crystal & system & functional & remark & ΔE$_{TS}$ vs. neutral site + NH$_{3}$(g) [eV] \\
\hline
a regular Ga-O bond near the interface of amorphous SiO2 on β-Ga2O3(-201) & 0.0 Å into the β-Ga2O3 from interface 1, total charge 0, reaction: Ga-O + NH3 → Ga-NH2 + H-O & HISS & one path at one site in one model; an end point may not be fully relaxed; more than one step, with one saddle converged; not checked against measurements & 0.91 \\